First-principles data

Task: estimate the r²SCAN result for La2RhCu4Ga3 (P-4m2).
Answer: volume-normalised absorption cross-section of a small spherical particle in water over 400–700 nm 24 μm²/μm³ and volume-normalised absorption cross-section of a small spherical particle in water over 700–1350 nm 4.8 μm²/μm³

Q: What does r²SCAN give for TlScF4 (C2/c)?
A: The n(F 2p) per atom summed over filled states is 5.6 and the occupied F 2p band centre relative to the VBM is -3.16 eV.

Q: What does r2SCAN+rVV10 give for C16H16N2O4 (P-1)?
A: The formation energy relative to the convex hull is 163 meV per atom, the cohesion energy is 5.05 eV per atom and the theoretical density is 1.52 g/cm^3.

Q: What does r²SCAN give for Ti6Rh5Pt (Immm)?
A: The volume per atom is 14.8 Å3/atom.

Q: What does r²SCAN give for Y2Ir3CuGe4 (P-4m2)?
A: The imaginary part of the interband dielectric function at 3 eV is 9.6 and the imaginary part of the interband dielectric function at 5 eV is 7.1.

Q: What does r²SCAN give for MoCr2Ir5 (Fmm2)?
A: The mean Bader basin volume V_Bader of Mo is 12.0 Å^3, the mean Bader basin volume V_Bader of Cr is 9.4 Å^3 and the mean Bader basin volume V_Bader of Ir is 16.3 Å^3.

Q: What does r²SCAN give for K2Zn(SeO4)2·6H2O (P2_1/c)?
A: The pressure coefficient of the band gap dE_g/dP is -26.6 meV/GPa, the computed bandgap volume deformation potential αV is 0.71 eV, the computed aV (lowest direct gap) is -0.60 eV and the bulk modulus (K) is 26.8 GPa.

Q: What does r²SCAN give for YIr3Ge2 (P6/mmm)?
A: The imaginary part of the interband dielectric function at 0.5 eV is 48, the imaginary part of the interband dielectric function at 0.75 eV is 28, the imaginary part of the interband dielectric function at 1 eV is 16, the imaginary part of the interband dielectric function at 1.25 eV is 13, the imaginary part of the interband dielectric function at 1.5 eV is 14 and the imaginary part of the interband dielectric function at 2 eV is 22.